Calculated properties

A (13-1)-oriented surface of Y₄Pt₉Al₂₄ intermetallic (C2/m) was studied in r²SCAN, where its work function equals 3.72 eV.